Simulation summary

We ran r2SCAN on Zr4CrZn3 in P4/mmm and found that its plasma frequency is 2.67 eV, its rms Fermi velocity is 3.05 ×10⁵ m/s, its resistivity times mean free path is 22.7 ×10⁻¹⁶ Ω m², its lowest plasma frequency is 1.63 eV, its highest plasma frequency is 3.06 eV and its resistivity times mean free path along best axis is 17.4 ×10⁻¹⁶ Ω m².